1. EuLi4P3 in P4/mmm: PBEsol transverse speed of sound in a polycrystal 3.346 km/s, elastic Debye temperature 431.8 K
2. Ba2SrMgS4 in P2/m: r2SCAN transverse speed of sound in a polycrystal 2.625 km/s, elastic Debye temperature 288.0 K
3. Co4AgRu5 in P4/mmm: PBEsol transverse speed of sound in a polycrystal 3.397 km/s, elastic Debye temperature 487.2 K
4. Mg$_2$GaSbN$_4$ in Pmc2$_1$: PET-MAD-S 1.6 (machine-learned potential) transverse speed of sound in a polycrystal 3.892 km/s, elastic Debye temperature 547.9 K
5. Ca2TiSe4 in Cmmm: PBEsol transverse speed of sound in a polycrystal 2.534 km/s, elastic Debye temperature 280.9 K
6. Cs$_2$CdPbO$_4$ in P1: MACE-MPA-0 (machine-learned potential) transverse speed of sound in a polycrystal 1.911 km/s, elastic Debye temperature 239.7 K
7. InAl$_4$P$_4$Sb in Imm2: PBEsol transverse speed of sound in a polycrystal 3.303 km/s, elastic Debye temperature 386.2 K
8. MgTi3Fe4 in R-3m: PBEsol transverse speed of sound in a polycrystal 3.588 km/s, elastic Debye temperature 513.0 K
9. MgY$_2$Ag in I$\bar{4}$m2: PET-OMAD-S (machine-learned potential) transverse speed of sound in a polycrystal 2.034 km/s, elastic Debye temperature 232.7 K
10. MgAl$_2$GeO$_6$ in R$\bar{3}$: PBEsol transverse speed of sound in a polycrystal 4.632 km/s, elastic Debye temperature 708.9 K
11. Ta$_2$W$_2$Co in I4/mmm, on the lattice of Ta2W2Ru: PBEsol transverse speed of sound in a polycrystal 2.277 km/s, elastic Debye temperature 301.8 K
12. Ba$_3$EuTi$_4$O$_{10}$ in I4/mmm: r2SCAN transverse speed of sound in a polycrystal 3.660 km/s, elastic Debye temperature 500.6 K
13. B$_4$P$_3$As in P3m1: PBEsol transverse speed of sound in a polycrystal 6.504 km/s, elastic Debye temperature 926.6 K
14. PbCdSn2Se4 in Cccm: PET-MAD-S 1.6 (machine-learned potential) transverse speed of sound in a polycrystal 1.903 km/s, elastic Debye temperature 211.2 K
15. BaSrH$_2$Br$_4$ in P1, P1 order with 67% unlike pairs: PET-OMat-S (machine-learned potential) transverse speed of sound in a polycrystal 1.389 km/s, elastic Debye temperature 149.6 K
16. Cd$_2$HgZnS$_4$ in Cm: SevenNet-0 (machine-learned potential) transverse speed of sound in a polycrystal 1.819 km/s, elastic Debye temperature 208.8 K
17. TiCu$_2$Al in P4/mmm: r2SCAN transverse speed of sound in a polycrystal 3.449 km/s, elastic Debye temperature 479.8 K
18. ScAl2Ga2N5 in C2: MACE-MPA-0 (machine-learned potential) transverse speed of sound in a polycrystal 4.401 km/s, elastic Debye temperature 641.6 K
19. Cd$_4$S$_2$SeTe in C2: Stillinger-Weber (force field) transverse speed of sound in a polycrystal 2.399 km/s, elastic Debye temperature 262.4 K
20. Cd$_3$P$_2$O$_8$ in P$\bar{1}$: PBEsol transverse speed of sound in a polycrystal 2.079 km/s, elastic Debye temperature 294.6 K
21. Fe$_5$Pt$_3$ in I4/mmm: r2SCAN transverse speed of sound in a polycrystal 1.688 km/s, elastic Debye temperature 239.1 K
22. InAsS$_3$Se in P1: r2SCAN transverse speed of sound in a polycrystal 1.701 km/s, elastic Debye temperature 186.9 K
23. Rb2LaInO4 in P2/m, on the lattice of Rb2LaYO4: r2SCAN transverse speed of sound in a polycrystal 2.473 km/s, elastic Debye temperature 310.8 K
24. SiGe in Pnnm: r2SCAN transverse speed of sound in a polycrystal 4.026 km/s, elastic Debye temperature 477.3 K